CaCuIn(10-10) in P-62m, thickness t = 6.4 Å
functional: r2SCAN+SOC
vacuum work function: 2.77 eV

Mg5S4Se(1 0 0) in I4/mmm, thickness t = 3.7 Å
functional: PBEsol
ionization potential: 5.07 eV